Computed values

At the hybrid DFT (HSE06) level, Al2CuCo4Nb5Ge3 in I-4m2, No. 119 shows a computed VBM–CBM gap of 0.16 eV.